Calculated properties

- Ru5AuGa6 (001) [No. 71], 12.7 Å thick layer: GGA-PBEsol E_surf 2.0 J/m2
- Ta2Mo (110) [No. 139], 6.8 Å thick layer: SevenNet-l3i5 (machine-learned potential) E_surf 2.1 J/m2
- PdNiSb (110) [No. 216], 10.4 Å thick layer: TM (remark: doubtful: it includes the strain energy of another functional's geometry) E_surf 1.4 J/m2
- Al3As2Sb [P63mc], (10-10) surface, 10.7 Å film: HSE E_surf 0.6 J/m2
- MgHg2SSe2 (010) [No. 36], 3.6 Å thick layer: HSE E_surf 0.2 J/m2
- Na2AgCl3 (001) [No. 71], 11.7 Å thick layer: HSE E_surf 0.3 J/m2
- alpha-NaVO3 (001), 11.1 Å thick layer: r²SCAN E_surf 0.6 J/m2
- Zr2CrZn [P4/mmm], (110) surface, 6.9 Å film: GGA-PBEsol E_surf 1.9 J/m2